Crystal	Space group	Case	Functional	Remark	Result
elemental silicon	Fd-3m, no. 227	ordered Sn-for-Si substitution (1 per 16 Si sites), neutral Si15Sn cell of symmetry F-43m, in shear on (111) along [11-2], other stresses relaxed	HSE06 on r²SCAN geometries	not checked against measurements; earlier instabilities weren't tested	τ_ideal (est. at r2SCAN γ_peak) 8.45 GPa
(101) surface of α-cristobalite SiO2 with 4.9 F/nm²	-	ligand transfer F* + SiCl3(CH3) → Cl* + SiFCl2(CH3), which hands Cl to a top Si atom (originally bonded to 3 O and 1 F), 1.63 nm² cell	RPBE//r²SCAN+rVV10	r2SCAN+rVV10 missed its lab check on barriers	barrier height measured from the adsorbed state 2.26 eV; TS energy relative to separated reactants 2.49 eV; barrier for the reverse step, starting from the adsorbed products 2.25 eV; effective barrier including desorption, defined as the largest rise from any state to a later state 2.49 eV
the reaction Rh(acac)2* + O* → Rh(acac)* + CH3C(O)2CHC(CH3)O* on Rh(111)	-	acac: acetylacetonate	r²SCAN+rVV10//rev-vdW-DF2	the same calculation in rev-vdW-DF2 missed its lab check; close to its periodic image, so may depend on the cell's size; DFT didn't follow the whole path; the slab's lower magnetic state isn't used	energy barrier measured from the isolated adsorbed reactants 2.55 eV
gas-phase dissociation GeMe2(NH2)⁺ → GeMe2 + NH2⁺	-	-	ωB97M-V//ωB97X-D3(BJ)	not checked against measurements; a structure keeps a stray imaginary mode	dissociation energy (T = 0 K) 7.66 eV
the gas-phase ion-pair formation e⁻ + CF3CH2CF3 → CF3CHCF3⁺ (rearranged) + H⁻ + e⁻	-	parent molecule: 1,1,1,3,3,3-hexafluoropropane	B2GP-PLYP-D3(BJ)//ωB97X-D3(BJ)	not checked against measurements	thermochemical onset at 0 K 13.27 eV
a-Al2O3 with an OH site density of 7.2 sites/nm²	-	reaction [C4H12NSi]* + Ru(tmm)(CO)3 → [C4H12NSi]Ru(tmm)(CO)2* + CO (Ru(tmm)(CO)3 = tricarbonyl(trimethylenemethane)ruthenium) at a full inhibitor layer of bis(dimethylamino)dimethylsilane (bound by SiMe2(NMe2)2 + H* → SiC4H12N* + C2H7N; 1.8 per nm²), less one molecule per cell,, 1.11 nm² cell	HSE06-D3(BJ)//r²SCAN+rVV10	not checked against measurements; an unconfirmed saddle; one patch of a glass that a learned potential made; the slab has a lower form	TS energy relative to separated reactants 1.34 eV; barrier height measured from the adsorbed state 2.19 eV
5-atom Ti nucleus on Ti(0001) (homoepitaxy)	-	lowest form found, unreacted with the surface	GGA-PBEsol	the same calculation in r2SCAN+rVV10 missed its lab check; the program warned about an electronic state; the slab's magnetism may be an artefact	Eb/n relative to isolated adatoms (positive = attractive) 0.41 eV; single-atom removal energy, referenced to an isolated adatom on the surface 0.59 eV; energy per atom above the bulk-metal reference 0.32 eV; per-atom atomization energy of the supported cluster, to free atoms and the bare surface 5.50 eV; reaction energy for dissociation into adsorbed fragments of 3 and 2 atoms 0.59 eV
amorphous InGaZnO4	-	O atom (neighbours Zn at 1.91 Å (which has 4 O), Zn at 2.06 Å (5 O), In at 2.15 Å (5 O), In at 2.35 Å (6 O); 1.79 Å from the defect) at an O vacancy (charge +2; the missing O was bonded to 1 In, 1 Ga and 1 Zn; nearest metals In at 2.1 Å, Ga at 2.3 Å, Zn at 2.4 Å, In at 3.0 Å and In at 3.4 Å), 1 eV broadening, energy scale calibrated to ZnO's measured peak	r²SCAN with half a core hole	not checked against measurements; a learned potential made the glass	oxygen K-edge photoabsorption cross section at peak 1 of 3 1.00 Mb; O K-edge XAS intensity at the top of peak 2 of 3 (as a cross section) 0.99 Mb; O K-edge XAS peak height (absolute cross section, 3rd of 3 peaks) 0.58 Mb